Computed values

Compound & System & Method & Band composition (share of the assigned motion) [%] \\
\hline
alpha-cristobalite SiO2 (101) surface carrying 4.9 × 10¹⁴ single silanols/cm² & band of the bend of OH bonded to Si (the highest in wavenumber of 3 such; one mode per cell) at the reacting site before the step O-Ru(C5H5)(CO)2* + H2O → O-Ru(OH)(CO)2* + CpH (earlier: RuCpEt(CO)2 binds at O-H and loses Et as C2H6), 1.6 nm² cell & r2SCAN+rVV10 & 76 \\